| crystal | space group | theory | electronic band gap at the r2SCAN+SOC level [eV] | experiment |
|---|---|---|---|---|
| magnesium telluride | P4₂/mnm | r2SCAN + SOC | 2.94 | MgTe (phase not stated): band gap = 3.5 eV (approximate) |
| GeNb2O6 | C2/c | r2SCAN + SOC | 2.11 | - |
| C₂₃H₄₀N₂O₅ | P1 | r2SCAN + SOC | 3.84 | - |
| KNaBeBr₄ | P2₁/m | r2SCAN + SOC | 5.09 | - |
| SrPaNbO₆ | P-31c | r2SCAN + SOC | 3.50 | - |
| ScInCl₆ | C2 | r2SCAN + SOC | 3.88 | - |
| Rb8Au2O3 | C2/m | r2SCAN + SOC | 0.98 | - |
| K3AuSn4 | Pmmn | r2SCAN + SOC | 0.60 | - |
| ZnSc2GeO6 | R3 | r2SCAN + SOC | 4.13 | - |
| yttrium thiophosphate | I4₁/acd | r2SCAN + SOC | 2.55 | - |
| Cs3Y3ZrSe8 | R-3m | r2SCAN + SOC | 1.58 | - |
| Sr₂AgCuS₂F₂ | P-4m2 | r2SCAN + SOC | 1.67 | - |
| BaMgS₂ | Cmcm | r2SCAN + SOC | 2.68 | - |
| Tl₂NbO₃F | I4mm | r2SCAN + SOC | 2.14 | - |
| CsNaF3 | C2/m | r2SCAN + SOC | 1.06 | - |
| GaAlP₂S₈ | P222 | r2SCAN + SOC | 2.92 | - |